First-principles data

We ran transition-state theory on rev-vdW-DF2//r²SCAN+rVV10 on the reaction O-H* + MoF6 → O-MoF5* + HF at a full inhibitor layer of acetic acid (bound by AcOH + OH* → C2H3O2* + H2O; 5.4 per nm²) on amorphous Al2O3 surface with an OH density of 7.2 nm⁻² (at a gas pressure of 10 Pa, in a 1.11 nm² simulation cell) (remark: not checked against measurements; from a constrained structure, not a true saddle; its electronic state is in doubt; one patch of a glass that a learned potential made; the constraint may raise the top; the inhibitors move aside, over an unknown barrier; the reference layer relaxed to a lower form; the slab has a lower form; the true top may be higher; with estimated vibrations) and found that its log10 of the net rate per site in s⁻¹ at 250 °C, ignoring competing reactions is -26.3, its log10 of the net rate per site in s⁻¹ at 400 °C, ignoring competing reactions is -20.6 and its log10 of the net rate per site in s⁻¹ at 550 °C, ignoring competing reactions is -17.0.
When the reaction MoCl5 → MoCl4* + Cl* at a full inhibitor layer of butanethiol (bound by BuSH → C4H9S* + ½ H2; 5.6 per nm²), less one molecule per cell, on clean (110) surface of copper (surface cell area 1.08 nm²) is calculated with rev-vdW-DF2//r²SCAN+rVV10 (remark: not checked against measurements; the inhibitors move aside, over an unknown barrier; the top may be a constrained point on the way into the layer), the transition-state energy relative to the separated reactants is -0.87 eV and the change in transition-state energy on inhibition, inhibited minus uninhibited, most favourable site on each surface is 2.76 eV.
When the reaction C6H18NSi2* → CH2* + C5H16NSi2* at a full inhibitor layer of hexamethyldisilazane (bound by SiMe3(NHSiMe3) → Si2C6H18N* + ½ H2; 2.0 per nm²) on clean (110) surface of tungsten (surface cell area 1.48 nm²) is calculated with RPBE//r²SCAN+rVV10 (remark: r2SCAN+rVV10 missed its lab check on layers' densities and losses; some of the layer's molecules broke further as it was packed), the activation energy barrier is 0.40 eV.
When the reaction MoOCl4 → MoOCl3* + Cl* (opening one of the surface's Si-Ge bonds) on Si0.5Ge0.5(100), with OH on each dimer's Si and H on its Ge, on alternate sides of the row (1.22 nm² cell) is calculated with r²SCAN+rVV10 (remark: not checked against measurements; one random arrangement of the alloy), the reaction energy to the adsorbed products, relative to the separated reactants is -1.57 eV.
When the reaction [C6H5FN]* + Ru(tmm)(CO)3 → [C6H5FN]Ru(tmm)(CO)2* + CO (Ru(tmm)(CO)3 = tricarbonyl(trimethylenemethane)ruthenium) at a full inhibitor layer of FC6H4NH2 (bound by FC6H4NH2 → C6H5NF* + ½ H2; 2.5 per nm²), less one molecule per cell, on clean (0001) surface of ruthenium (at a gas pressure of 10 Pa, in a 1.57 nm² simulation cell) is calculated with transition-state theory on r²SCAN+rVV10 (remark: not checked against measurements; from a constrained structure, not a true saddle; with estimated vibrations), the lg(A/s⁻¹) for the forward reaction of the adsorbed reactant, T = 250 °C is 13.1 and the base-10 logarithm of the unimolecular rate constant from the adsorbed state in s⁻¹ at 250 °C is 1.8.
When the reaction Ru(chd)(CO)3 → RuC9H8O3* (in which its C bonds to the surface's O; Ru(chd)(CO)3 = tricarbonyl(1,3-cyclohexadiene)ruthenium) on disordered RuO2 adlayer on Ru(0001) with surface OH coverage of 3.8 per nm² (model of native RuOx on Ru) (surface cell area 1.57 nm²) is calculated with rev-vdW-DF2//r²SCAN+rVV10 (remark: r2SCAN+rVV10 missed its lab check on barriers; its electronic state is in doubt; one patch of a glass that a learned potential made), the transition-state energy relative to the separated reactants is -0.48 eV.
We ran rev-vdW-DF2//r²SCAN+rVV10 on tetrakis(dimethylamido)hafnium adsorbed on a full inhibitor layer of butanethiol (bound by BuSH → C4H9S* + ½ H2; 5.0 per nm²), less one molecule per cell, on (110)-oriented Mo with a (2×1) superstructure of O in threefold hollows (one O per two surface Mo atoms) (surface cell area 1.82 nm²) (remark: not checked against measurements; the reference layer relaxed to a lower form) and found that its molecular ΔE_ads (negative for binding) is -0.61 eV.
When tricarbonyl(trimethylenemethane)ruthenium adsorbed on a full inhibitor layer of butylphosphonic acid (bound by BuPO3H2 → PC4H10O3* + ½ H2; 4.8 per nm²) on bare Pt(111) (1.67 nm² cell) is calculated with optB88-vdW//r²SCAN+rVV10 (remark: not checked against measurements), the molecular ΔE_ads (negative for binding) is -0.46 eV.
We ran optB88-vdW//r²SCAN+rVV10 on the reaction C2H5* + H2O → C2H6O + H* at a full inhibitor layer of iodoethane (bound by EtI → C2H5* + I*; 1.7 per nm²) on amorphous HfO2 surface with an OH density of 6.7 nm⁻² (surface cell area 1.19 nm²) (remark: r2SCAN+rVV10 missed its lab check on layers' densities and losses; one patch of a glass that a learned potential made) and found that its reaction barrier from the adsorbed state is 1.67 eV, its transition-state energy relative to the separated reactants is 0.96 eV and its reaction energy to the adsorbed products, relative to the separated reactants is -0.75 eV.
When the reaction MoO2Cl2 → MoOCl2* + O* on Si(100)-(2×1):H with one H per dimer atom (at a gas pressure of 10 Pa, in a 1.18 nm² simulation cell) is calculated with transition-state theory on HSE06-D3(BJ)//r²SCAN+rVV10 (remark: r2SCAN+rVV10 missed its lab check on sticking probabilities; a lower, reacted state exists; a spin crossing wasn't calculated; a structure isn't fully relaxed; the path was followed in a higher electronic state; with estimated vibrations), the base-10 logarithm of the unimolecular rate constant from the adsorbed state in s⁻¹ at 250 °C is 1.3.
When the reaction O-H* + SiMe3(NMe2) → O-SiMe3* + HNMe2 (SiMe3(NMe2) = (dimethylamino)trimethylsilane) on amorphous Ta2O5 surface with an OH density of 4.7 nm⁻² (at a gas pressure of 10 Pa, in a 1.27 nm² simulation cell) is calculated with transition-state theory on r²SCAN+rVV10 (remark: this method missed its lab check on sticking probabilities; a lower path may exist; one patch of a glass that a learned potential made; the slab has a lower form), the lg(A/s⁻¹) for the forward reaction of the adsorbed reactant, T = 250 °C is 12.8, the base-10 logarithm of the unimolecular rate constant from the adsorbed state in s⁻¹ at 250 °C is 7.0, the decadic logarithm of the reverse reaction rate constant, k in s⁻¹, at 250 °C is 1.7 and the log10 of the reactive sticking coefficient at 250 °C is -1.5.
We ran r²SCAN+rVV10 on MoO2Cl2 adsorbed on GaN(0001) with θ(OH) = 0.75 and θ(H2O) = 0.25 per top-layer Ga atom (surface cell area 1.05 nm²) (remark: not checked against measurements; includes a rearrangement of the surface; the polar slab has an unscreened field; the slab has a lower form) and found that its molecular ΔE_ads (negative for binding) is -1.63 eV.
We ran transition-state theory on optB88-vdW//r²SCAN+rVV10 on the reaction O-H* + Ta(NtBu)(NMe2)3 → O-Ta(NHtBu)(NMe2)3* (Ta(NtBu)(NMe2)3 = (tert-butylimido)tris(dimethylamido)tantalum) at a full inhibitor layer of (dimethylamino)trimethylsilane (bound by SiMe3(NMe2) + H* → SiC3H9* + C2H7N; 2.8 per nm²) on amorphous SiO2 surface with an OH density of 4.1 nm⁻² (at a gas pressure of 10 Pa, in a 1.45 nm² simulation cell) (remark: not checked against measurements; one patch of a glass that a learned potential made; the product can fall back, so it assumes a further step that takes 1 s; the slab has a lower form; with estimated vibrations) and found that its log10 of the net rate per site in s⁻¹ at 150 °C, ignoring competing reactions is -29.6, its log10 of the net rate per site in s⁻¹ at 250 °C, ignoring competing reactions is -27.3 and its log10 of the net rate per site in s⁻¹ at 350 °C, ignoring competing reactions is -25.7.
When the reaction [C4H9S]* + SiH3(NSi2H6) → NSi2H6* + [C4H9S]SiH3 at a full inhibitor layer of butanethiol (bound by BuSH → C4H9S* + ½ H2; 5.6 per nm²), less one molecule per cell, on clean TiN(100) surface (surface cell area 1.78 nm²) is calculated with optB88-vdW//r²SCAN+rVV10 (remark: not checked against measurements; other bonds change too; the reference layer relaxed to a lower form), the ΔE_rxn (separated reactants → separated products) is 1.18 eV.
When the reaction Ru(C5H5)* + H2 → RuH(C5H5)* + H* (with that H on an atom that held the fragment) on amorphous TiO2 (4.1 OH nm⁻²) after the ligand exchange O-H* + RuCp2 → O-Ru(C5H5)* + CpH (at a gas pressure of 10 Pa, in a 1.46 nm² simulation cell) is calculated with transition-state theory on optB88-vdW//r²SCAN+rVV10 (remark: not checked against measurements; a lower path may exist; includes a rearrangement of the surface; one patch of a glass that a learned potential made), the Arrhenius activation energy for reaction from the adsorbed state (250 °C) is 1.03 eV, the base-10 logarithm of the unimolecular rate constant from the adsorbed state in s⁻¹ at 250 °C is 3.0 and the log10 of the forward rate per site in s⁻¹ at 250 °C, ignoring the reverse reaction is -5.1.
When H2O adsorbed on a full inhibitor layer of 2,2,6,6-tetramethyl-3,5-heptanedione (enol) (bound by Hthd + NH2* → C11H19O2* + NH3; 1.7 per nm²) on a-Si3N4 with 4.3 NH2/nm² and 4.3 NH/nm² (surface cell area 1.16 nm²) is calculated with transition-state theory on r²SCAN+rVV10 (remark: this method missed its lab check on layers' densities and losses; one patch of a glass that a learned potential made; the slab has a lower form), the log10[k_des,mol (s⁻¹)] at 150 °C is 12.7.
We ran transition-state theory on optB88-vdW//r²SCAN+rVV10 on the reaction O-H* + Ru(EtCp)2 → O-Ru(EtCp)* + EtCpH (Ru(EtCp)2 = bis(ethylcyclopentadienyl)ruthenium) at a full inhibitor layer of butanethiol (bound by BuSH + OH* → C4H9S* + H2O; 5.8 per nm²) on OH-terminated hexagonal La2O3(0001) at a coverage of 10.0 OH nm⁻² (at a gas pressure of 10 Pa, in a 1.20 nm² simulation cell) (remark: not checked against measurements; crowded by its periodic images; from a constrained structure, not a true saddle; the final products' energy is unknown; the slab has a lower form; the surface has many forms, and lower ones may exist; with estimated vibrations) and found that its log10 of the net rate per site in s⁻¹ at 150 °C, ignoring competing reactions is -143.6, its log10 of the net rate per site in s⁻¹ at 250 °C, ignoring competing reactions is -116.5 and its log10 of the net rate per site in s⁻¹ at 350 °C, ignoring competing reactions is -98.0.
We ran r²SCAN+rVV10 on the reaction C4H12NSi* → CH3* + C3H9NSi* at a full inhibitor layer of (dimethylamino)trimethylsilane (bound by SiMe3(NMe2) → SiC4H12N* + CH3*; 1.1 per nm²) on pristine W-terminated WC(0001) surface (surface cell area 0.88 nm²) and found that its d_TS(Si–C) of the bond cleaved in the reaction is 2.48 Å, its minimum possible magnitude of the transition state's imaginary frequency is 255 1/cm and its zero-point energy correction to the activation energy is -0.04 eV.
We ran transition-state theory on HSE06-D3(BJ)//r²SCAN+rVV10 on the reaction O-H* + Ru(EtCp)2 → O-Ru(EtCp)* + EtCpH (Ru(EtCp)2 = bis(ethylcyclopentadienyl)ruthenium) at a full inhibitor layer of 3-hexyne (bound by hexyne + H* → C6H11*; 2.8 per nm²), less one molecule per cell, on wurtzite-type CoO(0001) surface with a bridging OH coverage of 5.7 nm⁻² (model of the native oxide of Co) (at a gas pressure of 10 Pa, in a 1.40 nm² simulation cell) (remark: not checked against measurements; with estimated vibrations) and found that its log10 of the net rate per site in s⁻¹ at 150 °C, ignoring competing reactions is -28.2, its log10 of the net rate per site in s⁻¹ at 250 °C, ignoring competing reactions is -23.0 and its log10 of the net rate per site in s⁻¹ at 350 °C, ignoring competing reactions is -19.4.
We ran transition-state theory on optB88-vdW//r²SCAN+rVV10 on the reaction C4H9S* → C4H8 + SH* at a full inhibitor layer of butanethiol (bound by BuSH → C4H9S* + H*; 4.4 per nm²) on bare NiSi(010) slab cut from the Pnma cell with b as its shortest edge (surface cell area 1.13 nm²) (remark: r2SCAN+rVV10 missed its lab check on layers' densities and losses; the loss may only thin the layer; the slab has a lower form; with estimated vibrations) and found that its log10 of the net rate per site in s⁻¹ at 150 °C, ignoring competing reactions is -1.7, its log10 of the net rate per site in s⁻¹ at 250 °C, ignoring competing reactions is 1.2, its log10 of the net rate per site in s⁻¹ at 350 °C, ignoring competing reactions is 3.2 and its log10 of the net rate per site in s⁻¹ at 450 °C, ignoring competing reactions is 4.6.
When the reaction Ru(chd)(CO)3 → Ru(chd)(CO)2* + CO* (Ru(chd)(CO)3 = tricarbonyl(1,3-cyclohexadiene)ruthenium) on bare cubic TaN(100), distorted (1.54 nm² cell) is calculated with optB88-vdW//r²SCAN+rVV10 (remark: r2SCAN+rVV10 missed its lab check on barriers; a structure isn't fully relaxed; its electronic state is in doubt; the ideal slab's distortion is peculiar to this cell; the saddle may be that of another motion), the reaction barrier from the adsorbed state is 0.67 eV and the transition-state energy relative to the separated reactants is -2.22 eV.
We ran ωB97M-V//r²SCAN+rVV10 on the reaction Ru(chd)(CO)2* + H2 → Ru(chd)(CO)2(H2) (which leaves the surface) on hydroxylated monoclinic ZrO2(-111), with 4.5 bridging OH per nm², carrying the product of Ru(chd)(CO)3 → Ru(chd)(CO)2* + CO (1.33 nm² cell) (remark: not checked against measurements) and found that its reaction barrier from the adsorbed state is 0.81 eV, its transition-state energy relative to the separated reactants is 0.67 eV, its reaction energy to the adsorbed products, relative to the separated reactants is 0.11 eV, its ΔE_rxn (separated reactants → separated products) is 0.83 eV and its by-product desorption energy is 0.72 eV.
When the reaction Ru(EtCp)2 → Ru(EtCp)* + EtCp* (Ru(EtCp)2 = bis(ethylcyclopentadienyl)ruthenium) at a full inhibitor layer of butylphosphonic acid (bound by BuPO3H2 → PC4H10O3* + ½ H2; 5.4 per nm²) on bare Co(0001) (1.47 nm² cell, gas at 10 Pa) is calculated with transition-state theory on optB88-vdW//r²SCAN+rVV10 (remark: not checked against measurements; a surface atom is drawn up, over an unknown barrier; from a constrained structure, not a true saddle; the top may be a constrained point on the way into the layer; with estimated vibrations), the Arrhenius activation energy for reaction from the adsorbed state (250 °C) is 4.83 eV, the base-10 logarithm of the unimolecular rate constant from the adsorbed state in s⁻¹ at 250 °C is -33.4 and the log10 of the reactive sticking coefficient at 250 °C is -46.3.
When Mo(CO)6 adsorbed on hydroxylated wurtzite ZnO(0001) (5.6 bridging OH/nm²) (at a gas pressure of 10 Pa, in a 1.08 nm² simulation cell) is calculated with transition-state theory on r²SCAN+rVV10 (remark: not checked against measurements; the polar slab has an unscreened field), the log10 of the equilibrium fractional coverage by the intact molecule at 250 °C, ignoring reactions is -8.1.